Simulation summary

ωB97M-V//ωB97X-D3(BJ) predicts that the gas-phase dissociation ZrCl4(OMe2)⁻ → ZrCl4⁻ + Me2O (remark: not checked against measurements) has a dissociation energy at 0 K of 0.46 eV.
r²SCAN-D4//rev-vdW-DF2 predicts that gaseous Zn2Cl4 in the saturated vapor over solid ZnCl2 (framework structure, space group Pna21, 4 formula units per primitive cell) (remark: the same calculation in rev-vdW-DF2 missed its lab check on differences between like compounds; melting and decomposition are ignored) has a mole fraction (at the temperature where the vapor pressure is 1 Torr) of 0.019.
r²SCAN+rVV10 predicts that the etch step *NH + HCl(g) → Cl (on 1 Ga) + *NH-H (HCl splitting its H-Cl bond) on (10-10)-oriented GaN with one Ga–NH2 bond per surface Ga and one N–H bond per surface N (0.99 nm² slab model) has a zero-point correction to the reaction energy (from the separated reactants to the product) of 0.16 eV.
ωB97M-V/C-PCM//B3LYP-D4 with no outer waters predicts that the aqueous-phase ligand exchange [Co(H2O)6]²⁺ + CN⁻ → [Co(CN)(H2O)5]⁺ + H2O (ligand, in any protonation state: cyanide) (remark: the same calculation in ωB97M-V/SMD missed its lab check) has a log10 of the binding constant at 25 °C of 10.6.
ωB97M-V/SMD//B3LYP-D4 gives the first transition state in the aqueous cleavage of the Si-Si bond of SiH-Si across the dimer of a nine-atom cage cut from Si(100) and capped with H (a cluster model of silicon) by OH⁻ (3 further explicit waters, etchant at 1 mol/L, associative path; at this point: Si-O forms) a Si-Si Wiberg bond order (bond to the leaving group) of 0.96, an intrinsic atomic orbital charge on the central Si of 0.21 e, an intrinsic atomic orbital charge on the leaving Si of 0.05 e and a Si-O Wiberg bond order (forming bond) of 0.15.
LAK on r²SCAN geometries gives an O atom (neighbours Zn at 1.94 Å (which has 4 O), Ga at 1.95 Å (4 O), In at 2.13 Å (5 O), In at 2.44 Å (5 O); 2.93 Å from the defect) at an O vacancy (charge +1; the missing O was bonded to 1 In and 3 Zn; nearest metals In at 2.1 Å, Zn at 2.1 Å, Zn at 2.4 Å, Zn at 3.0 Å and Zn at 3.1 Å) in amorphous InGaZnO4 of low density (4.75 g/cm³) (remark: a learned potential made the glass; it may ionize in a larger cell; this form is never the stable one in HSE06) a net s spin on the atom (in its PAW sphere) of 0.008 electrons and a net p spin on the atom (in its PAW sphere) of 0.034 electrons.
PBEsol predicts that Al substituting for N in a stack of amorphous HfO2 sandwiched between TiN(001) electrodes (2.6 Å from the electrode surface plane at interface 1, coordinated by 5 Ti, 8.6×10¹³ cm⁻²) (remark: one site in one model; the defect moves or rebonds away from this site; includes a wider rearrangement of the stack; only its sign was checked against measurements) has a shift of the electron barrier (positive if the effective work function rises) of -0.09 eV.
r2SCAN gives an In atom (bonded to 5 O; to 6 O without the defect; 2.76 Å from the defect) at interstitial H (charge -1; as H on metal; nearest metals Zn at 1.9 Å, In at 1.9 Å, Ga at 2.6 Å, In at 2.8 Å and Zn at 2.8 Å) in amorphous multicomponent oxide with In, Ga and Zn cations in a mole ratio of 1:3:2 (remark: not checked against measurements; a learned potential made the glass; usually not the lowest form at this charge; includes a lasting rearrangement of the glass; without the cell's charged background, about 0.2 eV higher per unit of positive charge; with the core hole its sign may differ) an initial-state In 1s binding-energy shift (relative to its element's mean in the defect-free film) of -0.06 eV and an initial-state In 1s binding-energy shift (relative to the same atom without the defect) of -0.06 eV.
r²SCAN+rVV10 gives a β-Ga2O3(010) slab in vacuum (9 cation layers, bulk space group C2/m) (orientation given in the axes of a 12.2 × 3.0 × 5.8 Å cell, both faces clean) (remark: not checked against measurements) a mean bond length of O bound to 2 cations (at the surface) of 1.78 Å, a mean Bader charge of O bound to 2 cations (at the surface) of -1.23 e, a mean bond length of O bound to 3 cations (at the surface) of 1.93 Å and a mean Bader charge of O bound to 3 cations (at the surface) of -1.26 e.
ωB97X-D3(BJ) predicts that gaseous FeBr⁺ (quintet, cation of: iron monobromide) has a zero-point energy of 0.024 eV and a harmonic wavenumber of 386 cm-1.
harmonic transition-state theory on r²SCAN+rVV10//rev-vdW-DF2 predicts that the dissociation of adsorbed C2H2 into 2 adsorbed CH on Si-terminated PtSi(011) (lattice parameters b < a < c) (remark: the same calculation in rev-vdW-DF2 missed its lab check on barriers; the surface itself rearranges) has a log10 of the forward rate constant in s⁻¹ (200 °C) of -18.1, a log10 of the forward rate constant in s⁻¹ (300 °C) of -12.7, a log10 of the forward rate constant in s⁻¹ (400 °C) of -8.9, a log10 of the backward rate constant in s⁻¹ (300 °C, per site at unit coverages) of 3.4 and a log10 of the reaction probability per collision from the gas (300 °C) of -7.4.
HSE06 (partly with r²SCAN force constants) + T-matrix and Boltzmann transport predicts that a substitutional platinum impurity in carbon (C) (Fd-3m, no. 227) (charge state +2, free-carrier scattering neglected, defect concentration 1 × 10²⁰ cm⁻³) (remark: the same calculation in r2SCAN missed its lab check on dopants that give free carriers; from a small supercell, whose images affect the defect strongly) has a mean phonon-defect scattering rate (4 THz) of 160 ns⁻¹, a mean phonon-defect scattering rate (6 THz) of 130 ns⁻¹, a mean phonon-defect scattering rate (8 THz) of 44 ns⁻¹, a mean phonon-defect scattering rate (12 THz) of 40 ns⁻¹, a mean phonon-defect scattering rate (16 THz) of 88 ns⁻¹ and a mean phonon-defect scattering rate (24 THz) of 120 ns⁻¹.